Formula, Space group, System, Functional, Remark, log₁₀(N_vac/N_host) for a trapped F fraction of 0.5 at T = 100 °C, log₁₀(N_vac/N_host) for a trapped F fraction of 0.5 at T = 400 °C, log₁₀(N_vac/N_host) for a trapped F fraction of 0.5 at T = 800 °C
NbB2, P6/mmm, F trapped at a vacancy of Nb, RPBE on rescaled r2SCAN geometries, "not checked against measurements; the real crystal is probably full of vacancies, unlike this ideal one", -46.4, -26.1, -16.7